Au7Cu (Fm-3m) | MACE-MPA-0 (machine-learned potential) | lowest zone-centre optic mode frequency (negative when imaginary) 36.82 cm⁻¹
In3TlF4 (#107) | rVV10 | ΔH_f -1.81 eV per atom
ZnMn3C (#221) | DFT (LDA) (remark: doubtful) | volume per atom 10.4 Å3/atom
Zn5S2SeTe2 (#8) | DFT-r2SCAN | lowest zone-centre optic mode frequency (negative when imaginary) 52.44 cm⁻¹